Computed values

HSEsol gives BeSi4O9 (C2) a calculated smallest direct gap of 7.71 eV, a density ρ of 2.68 g cm⁻³ and a formation energy with respect to competing phases of 26 meV per atom.